Computed values

* rhombohedral molybdenum osmium silicide (MoOs₃Si₄) (space group R3): r²SCAN incompressibility 238 GPa
* rhombohedral Au-Hg-In compound AuHgIn (space group R3̄m): r²SCAN magnetic moment 0.00 μB per atom
* monoclinic magnesium zirconium aluminum carbide (MgZr₆Al₃C₈) (space group Pm): r²SCAN formation enthalpy -0.67 eV atom⁻¹
* rhombohedral CdInSbTe (space group R3m): r2SCAN with spin-orbit coupling linear spin-splitting coefficient at the conduction band minimum (r2SCAN) 0.92 eV Å, proportion of Rashba-type spin texture at the CB edge calculated with r²SCAN 100 %, single-axis share of the spin texture at the conduction band minimum in r²SCAN 50 %, r²SCAN-calculated overall uniaxial share of spin polarisation at the conduction band edge 50 %, r2SCAN VBM valley splitting 0.000 meV